Simulation summary

At the r²SCAN level, the (010) C6CoCs2N6Na surface (P2_1/c) (top layer N, then N, C and C, from the bulk band edges) shows an E_vac − E_VBM of 7.87 eV. At the HSE level, the (100) C3H6MnN4O4 surface (Pca2_1) (top layer half a layer of H, then O, from the bulk band edges) shows an E_vac − E_VBM of 6.22 eV. At the r2SCAN+U level, the (110) surface plane of strontium iron oxide (Sr2Fe2O5) (Ima2) (top layer half a layer of Fe, then SrO, from the bulk band edges) shows an E_vac − E_VBM of 4.18 eV. At the HSE level, the (101) B12C2Mg surface (Imma) (top layer MgC2, then 4 B, from the bulk band edges) shows an E_vac − E_VBM of 4.32 eV.